Relaxed structures from a DFT study of a Si vacancy near the interface of SiO2 on 4H-SiC(1-100)

They can include metastable forms and reference structures, such as a clean host or a free molecule. Learned potentials proposed many of the starting structures, and made any amorphous part.

A periodic cell (C160H8O138Si223, charge -2, net moment 2 μB), relaxed in HSE06:
529
Lattice="12.3112 10.0772 0 -12.3112 10.0772 0 -0.1149 0.7693 25.09" pbc="T T T"
Si -4.681 5.169 0.203
Si 4.534 5.28 0.188
C -4.539 7.074 0.211
C 7.771 7.073 0.204
C -7.693 7.193 0.158
C 4.612 7.194 0.166
H -9.261 10.033 0.181
H 3.044 10.029 0.19
Si -4.68 15.244 0.199
Si 4.533 15.356 0.184
C 1.499 17.262 0.246
Si 1.486 5.295 0.333
C 1.497 7.185 0.255
Si 1.485 15.371 0.328
Si -1.557 5.146 0.372
C -1.562 7.038 0.382
Si -1.557 15.222 0.369
C -1.562 17.115 0.373
Si 3.035 2.786 1.133
C -3.154 4.542 1.142
Si -9.243 7.763 1.136
Si -6.138 7.771 1.067
Si 3.065 7.762 1.148
Si 6.173 7.77 1.066
Si 3.032 12.862 1.134
C -3.154 14.618 1.139
C -6.23 14.654 1.06
C 6.08 14.654 1.06
Si -0.009 2.648 1.172
Si -3.12 2.696 1.242
C -0.004 4.536 1.187
C 3.042 4.679 1.195
Si -3.09 7.757 1.216
Si -0.024 7.76 1.201
Si 9.221 7.756 1.209
C -9.258 9.632 1.203
C -0.069 9.638 1.212
C 3.051 9.63 1.213
C -6.135 9.654 1.175
C -3.112 9.652 1.199
C 6.175 9.655 1.174
C 9.199 9.653 1.193
Si -0.01 12.726 1.175
Si -6.207 12.769 1.154
Si -3.119 12.774 1.244
Si 6.102 12.768 1.153
C -0.004 14.612 1.183
C 3.041 14.755 1.191
Si -0.024 17.837 1.192
C -0.069 19.716 1.204
C 1.538 2.088 2.035
Si -7.712 10.28 2.036
Si 4.601 10.28 2.039
C -7.754 12.18 2.012
C 1.536 12.164 2.039
C 4.556 12.179 2.012
C -1.561 2.081 2.079
Si -10.802 10.272 2.051
Si -4.64 10.267 2.108
Si -1.581 10.264 2.114
Si 1.507 10.272 2.058
Si 7.672 10.267 2.105
Si 10.731 10.262 2.11
C -4.672 12.162 2.079
C -1.562 12.156 2.083
C 7.639 12.163 2.076
Si -6.197 5.217 2.886
Si -3.126 5.211 2.929
Si 6.119 5.217 2.887
C -6.155 7.116 2.859
C 3.061 7.138 2.93
C 6.153 7.116 2.855
Si -3.125 15.29 2.928
C -3.098 17.185 2.949
C -0.018 17.178 2.94
C 3.067 17.216 2.911
Si -0.022 5.2 2.962
Si 3.053 5.251 2.962
C -3.098 7.107 2.959
C -0.019 7.1 2.954
Si -0.023 15.278 2.96
Si 3.049 15.329 2.958
Si -1.563 2.701 3.843
Si 1.52 2.705 3.823
C -4.664 4.593 3.807
C -1.579 4.59 3.821
C 1.519 4.596 3.847
C 4.593 4.6 3.812
Si -4.643 7.734 3.822
Si -1.558 7.73 3.848
Si 1.52 7.746 3.836
Si 7.669 7.734 3.816
Si -7.703 7.751 3.791
Si 4.613 7.751 3.796
C -10.802 9.637 3.819
C -7.71 9.64 3.81
C 1.506 9.634 3.83
C 4.603 9.64 3.814
Si -7.734 12.787 3.808
Si -4.652 12.784 3.842
Si -1.564 12.782 3.846
Si 1.517 12.786 3.826
Si 4.575 12.787 3.808
Si 7.657 12.781 3.838
C -4.661 14.67 3.808
C -1.579 14.667 3.818
C 1.517 14.673 3.845
C 4.59 14.677 3.81
Si -1.556 17.806 3.844
Si 1.525 17.824 3.82
C -4.638 9.622 3.856
C -1.57 9.618 3.863
C 7.675 9.623 3.851
C 10.743 9.62 3.856
Si -0.023 0.181 4.728
C -0.022 2.082 4.705
Si -9.26 10.258 4.707
Si -6.183 10.263 4.718
Si -3.103 10.258 4.744
Si -0.026 10.262 4.731
Si 3.054 10.262 4.708
Si 6.133 10.261 4.72
Si 9.211 10.255 4.743
C -9.261 12.157 4.701
C -6.194 12.157 4.695
C -3.105 12.152 4.72
C -0.025 12.155 4.712
C 3.048 12.157 4.702
C 6.117 12.156 4.693
C 9.204 12.156 4.715
Si -4.652 5.225 5.593
Si -1.572 5.222 5.603
Si 1.511 5.225 5.624
Si 4.598 5.227 5.593
C -7.709 7.123 5.572
C -4.641 7.116 5.593
C -1.562 7.113 5.614
C 1.516 7.12 5.612
C 4.605 7.123 5.578
C 7.669 7.119 5.575
Si -4.639 15.306 5.599
Si -1.569 15.302 5.607
Si 1.498 15.314 5.626
Si 4.585 15.305 5.591
C -1.559 17.189 5.596
C 1.525 17.203 5.574
Si -0.034 2.703 6.484
C -3.107 4.594 6.48
C -0.039 4.596 6.495
C 3.057 4.594 6.495
Si -6.178 7.742 6.477
Si -3.102 7.741 6.495
Si -0.028 7.74 6.508
Si 3.065 7.74 6.487
Si 6.149 7.74 6.486
C -9.263 9.629 6.479
C -6.178 9.63 6.483
C -3.095 9.628 6.508
C -0.029 9.627 6.5
C 3.05 9.629 6.481
C 6.138 9.63 6.486
C 9.219 9.63 6.5
Si -9.268 12.779 6.476
Si -6.182 12.782 6.466
Si -3.096 12.783 6.498
Si -0.036 12.79 6.489
Si 3.041 12.786 6.477
Si 6.128 12.777 6.465
Si 9.214 12.779 6.493
C -6.184 14.669 6.469
C -3.1 14.66 6.482
C -0.046 14.664 6.495
C 3.05 14.675 6.495
C 6.121 14.666 6.464
Si -3.085 17.819 6.494
Si -0.027 17.811 6.515
Si 3.051 17.813 6.487
C -0.023 19.709 6.485
C -7.72 12.152 7.325
C 4.589 12.152 7.323
C -1.558 2.093 7.378
C 1.498 2.078 7.354
Si 10.761 10.248 7.396
Si -10.809 10.254 7.38
Si -7.724 10.255 7.357
Si -4.639 10.263 7.374
Si -1.558 10.269 7.401
Si 1.508 10.263 7.377
Si 4.594 10.257 7.357
Si 7.686 10.253 7.382
C -4.644 12.153 7.353
C -1.558 12.162 7.401
C 1.496 12.154 7.355
C 7.668 12.152 7.351
C -6.161 7.114 8.243
Si -6.176 15.304 8.243
Si 6.12 15.299 8.234
C -3.247 17.133 8.175
C 0.082 17.156 8.183
Si -3.101 5.221 8.263
Si -0.051 5.218 8.282
Si 3.057 5.22 8.284
C -3.098 7.116 8.267
C -0.039 7.113 8.286
C 3.059 7.115 8.269
C 6.142 7.116 8.255
Si -3.083 15.308 8.277
Si -0.063 15.348 8.287
Si 3.039 15.309 8.287
C 3.077 17.198 8.27
Si 1.487 2.69 9.126
C -4.656 4.59 9.09
C 1.49 4.585 9.143
Si -7.691 7.726 9.139
Si -4.635 7.744 9.148
Si 1.511 7.739 9.15
Si 4.622 7.728 9.143
C -7.712 9.612 9.12
C -4.628 9.629 9.142
C 4.595 9.612 9.118
Si -7.716 12.778 9.079
Si -4.644 12.785 9.125
Si 1.482 12.782 9.126
Si 4.591 12.781 9.076
Si 7.668 12.776 9.121
C -4.653 14.66 9.101
C 1.483 14.658 9.148
Si 1.473 17.81 9.139
Si -1.558 2.684 9.184
C -1.584 4.592 9.206
C 4.61 4.59 9.164
Si -1.581 7.745 9.182
Si 7.701 7.744 9.187
C -10.804 9.628 9.153
C -1.553 9.632 9.174
C 1.499 9.625 9.151
C 7.683 9.628 9.152
C 10.767 9.813 9.172
Si -1.555 12.814 9.195
C -1.578 14.694 9.231
C 4.606 14.669 9.16
C -9.255 12.117 9.904
C 3.05 12.117 9.901
C 6.108 12.144 9.946
Si -9.256 10.215 10.004
Si 3.06 10.224 10
Si -6.184 10.259 9.987
Si -3.093 10.275 10.04
Si 6.133 10.259 9.987
C -6.201 12.139 9.952
C -3.113 12.151 10.018
C 9.188 12.151 10.022
C -0.002 2.1 10.109
Si 9.223 10.237 10.067
Si -0.023 10.274 10.081
C -0.013 12.172 10.11
Si -0.018 20.323 10.091
Si -4.665 5.229 10.835
Si -4.656 15.311 10.847
Si 1.477 5.228 10.909
C -7.65 7.109 10.926
C -4.633 7.129 10.931
C 1.51 7.119 10.925
C 4.653 7.108 10.926
Si 1.466 15.315 10.91
C 1.505 17.199 10.914
Si -1.598 5.247 11.009
Si 4.648 5.215 10.974
C -1.605 7.143 10.986
C 7.667 7.125 10.967
Si 4.641 15.294 10.97
Si -1.609 15.391 11.065
C -1.634 17.159 11.284
Si -9.281 12.767 11.598
Si 3.032 12.773 11.596
C 3.028 4.58 11.732
C 6.133 9.678 11.749
Si -6.246 12.747 11.702
Si 6.068 12.75 11.695
C 3.033 14.655 11.728
C -3.194 4.561 11.774
Si 3.103 7.689 11.763
Si -6.144 7.798 11.821
Si -0.036 7.755 11.8
Si 6.164 7.802 11.832
C -9.243 9.558 11.791
C 3.07 9.56 11.78
C -6.176 9.671 11.753
C -3.092 9.69 11.83
Si -3.106 12.76 11.789
Si 9.206 12.756 11.784
C -6.112 14.616 11.846
C -3.201 14.618 11.783
C 6.205 14.625 11.843
Si -0.07 17.814 11.828
Si 3.083 17.755 11.761
Si -0.014 2.743 11.914
C -0.05 4.645 11.92
Si -3.141 7.815 11.862
C -0.021 9.618 11.876
C 9.207 9.688 11.865
Si -0.008 12.84 11.928
C -0.034 14.719 11.942
Si -3.119 17.859 11.934
C -0.022 19.7 11.889
C 1.613 2.046 12.645
Si -7.728 10.27 12.637
Si 4.59 10.274 12.629
C 1.618 12.114 12.646
C -7.8 12.162 12.578
C -4.714 12.188 12.629
C 4.516 12.161 12.567
C 7.598 12.202 12.626
C -1.578 2.086 12.704
Si -10.756 10.213 12.68
Si 1.569 10.216 12.672
Si -4.668 10.328 12.658
Si 7.641 10.335 12.668
C -1.576 12.157 12.707
Si -1.55 10.291 12.777
Si 10.755 10.284 12.779
O -3.619 4.942 13.127
O -3.629 15.016 13.139
O 3.257 6.918 13.219
O 3.279 16.977 13.216
O -0.083 7.096 13.303
Si 2.974 5.326 13.432
Si 2.992 15.387 13.435
O 0.177 17.217 13.365
O -5.925 7.5 13.453
O 6.29 7.54 13.479
O -3.339 7.563 13.496
Si -5.163 14.517 13.499
Si 7.151 14.523 13.499
Si 0.073 5.501 13.6
Si 0.132 15.614 13.614
O -3.447 17.679 13.579
H -1.645 2.477 13.727
H -1.648 12.546 13.732
O 2.12 2.523 13.927
O 2.139 12.565 13.932
O -5.006 12.905 13.866
O 7.305 12.916 13.865
H -7.677 9.826 14.045
H 4.612 9.833 14.038
Si 3.774 12.84 14.099
Si -8.554 12.853 14.104
O 1.551 5.24 14.183
O -10.585 9.741 14.227
O -4.701 9.723 14.176
O 1.724 9.702 14.206
O 7.522 9.773 14.198
O 1.592 15.239 14.212
O 3.984 4.4 14.315
Si -4.653 8.098 14.317
O 4.027 14.461 14.298
Si 7.558 8.145 14.354
O -1.492 9.823 14.354
O 10.813 9.856 14.372
O -5.653 5.125 14.849
O -0.926 5.091 14.805
O -5.713 15.186 14.83
O -0.895 15.241 14.819
O -8.117 12.168 15.477
O 4.203 12.157 15.476
Si 1.765 9.008 15.654
O 2.765 17.821 15.745
Si 1.738 19.084 15.654
O 2.789 7.744 15.753
O -4.643 7.832 15.917
Si -1.121 9.436 15.881
Si -1.158 19.5 15.891
O 7.552 7.882 15.958
O 0.239 8.55 15.973
O 0.213 18.63 15.98
Si -0.981 4.68 16.363
O -7.249 6.413 16.433
O -1.274 13.222 16.448
Si -0.951 14.809 16.367
Si -6.206 15.235 16.357
Si 6.103 15.247 16.357
O -1.299 3.096 16.454
O 5.072 6.404 16.471
O -2.345 8.706 16.616
O 9.911 8.683 16.59
O 2.297 10.108 16.734
Si -8.337 7.529 16.81
Si 3.989 7.528 16.831
O -10.038 10.094 16.751
O -0.801 10.736 16.766
O 11.459 10.691 16.835
Si -8.115 12.919 16.906
Si 4.208 12.919 16.898
O 5.493 13.869 16.942
O -6.831 13.871 16.966
O 2.947 3.847 17.106
O 0.439 4.92 17.145
O -2.194 5.442 17.09
O -7.693 9.025 17.069
O 4.63 9.025 17.088
O 2.968 13.934 17.102
O -2.156 15.558 17.127
Si -3.798 8.365 17.228
Si 8.461 8.375 17.232
O 0.47 15.032 17.156
O -4.861 15.332 17.198
O -4.907 5.294 17.262
Si -0.632 2.036 17.474
Si -0.611 12.145 17.451
O 0.922 2.415 17.709
Si -8.721 10.15 17.698
Si 3.602 10.158 17.701
O 0.937 12.521 17.715
Si 1.522 3.914 17.838
Si 1.546 14.017 17.839
O -8.128 11.645 17.914
O 4.197 11.652 17.915
Si -3.525 5.542 18.002
O -4.53 9.645 17.964
O 7.765 9.663 17.988
Si -3.518 15.625 17.991
O 3.261 7.118 18.226
O 3.266 17.186 18.212
O -3.629 7.152 18.327
O -3.68 17.229 18.324
O -1.278 2.179 18.942
O -1.278 12.231 18.915
O -3.459 14.461 19.141
O -3.449 4.38 19.151
O -9.101 9.603 19.178
O 3.198 9.616 19.176
O 1.796 4.318 19.377
O 1.828 14.415 19.379
Si -8.967 8.027 19.544
Si -4.301 10.215 19.498
Si 8.009 10.221 19.518
Si 3.34 8.042 19.553
O -2.733 9.803 19.644
O 9.58 9.813 19.648
O -4.433 11.876 19.779
O 7.876 11.882 19.8
O -7.494 7.776 20.147
O 4.815 7.799 20.154
Si -3.769 13.346 20.304
Si 8.544 13.348 20.321
O -0.61 8.192 20.367
O -0.608 18.27 20.361
Si -1.041 2.192 20.541
O 2.087 7.652 20.468
O -5.31 9.33 20.466
O 7.007 9.333 20.492
Si -1.038 12.266 20.514
O 2.088 17.715 20.456
Si -1.643 9.399 20.76
Si -1.64 19.475 20.759
Si 1.204 4.356 20.878
Si 1.211 14.434 20.87
O 0.182 3.115 21.038
O 0.409 5.766 21.049
O -0.79 10.752 21.045
O 0.188 13.19 21
O 0.408 15.84 21.048
O -2.419 2.822 21.1
Si 0.622 7.374 21.076
Si -6.208 8.083 21.069
Si 6.103 8.084 21.081
O 11.523 10.751 21.054
O -2.415 12.899 21.073
Si 0.623 17.447 21.068
O -5.379 6.697 21.253
O 6.921 6.69 21.254
O -4.54 14.273 21.432
O 7.771 14.28 21.439
O 2.432 4.163 21.953
O -2.624 8.985 21.965
O 9.686 8.98 21.96
O 2.428 14.231 21.955
Si -4.516 5.665 22.174
Si -4.519 15.735 22.169
O -3.079 16.512 22.348
O -3.075 6.44 22.357
O -6.83 8.365 22.524
O 5.478 8.354 22.538
O 0.637 7.907 22.586
O 0.642 17.986 22.577
Si -2.933 7.898 23.086
O -9.37 8.989 23.136
O 2.937 8.986 23.142
Si -2.935 17.97 23.079
Si 2.742 4.519 23.505
Si 2.74 14.591 23.505
Si -7.832 8.94 23.628
Si 4.475 8.938 23.635
O -4.995 5.482 23.723
Si 1.41 8.799 23.669
O -11.548 10.306 23.698
O 0.762 10.305 23.704
O -4.994 15.552 23.72
Si 1.412 18.877 23.661
O 4.092 5.428 23.765
O -7.333 10.501 23.755
O 4.975 10.499 23.756
O 4.091 15.499 23.763
O 1.459 5.429 23.921
O -4.305 8.239 23.926
O 8.003 8.236 23.918
O -1.816 10.948 23.917
O -4.657 10.978 23.884
O 7.652 10.98 23.881
O 10.495 10.951 23.912
O 1.458 15.504 23.917
H -1.622 5.505 24.05
H -1.624 15.579 24.046
O -1.66 8.116 24.067
O -1.662 18.188 24.057
Si -0.327 1.039 24.584
O 2.862 3.272 24.573
Si -0.328 11.115 24.59
Si -6.131 11.197 24.579
Si 6.178 11.197 24.577
Si -3.237 11.285 24.629
Si 9.074 11.287 24.625
O 2.859 13.345 24.574
O -0.09 2.656 24.78
O -0.09 12.731 24.784
O -6.344 12.804 24.764
O 5.964 12.804 24.762
O -3.227 12.904 24.833
O 9.084 12.907 24.829
